r2SCAN+rVV10 gives Li4Ca3Ge2N6 (space group C2/m) a magnetic moment per atom of 0.0 μB per atom.

r2SCAN gives LuScAl2O6 (space group Pmc2_1) a magnetic moment per atom of 0.0 μB per atom.

r2SCAN predicts that K5BaPd9Se12 (space group Fmm2) has a magnetic moment per atom of 0.0 μB per atom.

r2SCAN+U+rVV10 predicts that Cu2Si3O7 (space group Cmc2_1) has a magnetic moment per atom of 0.0 μB per atom.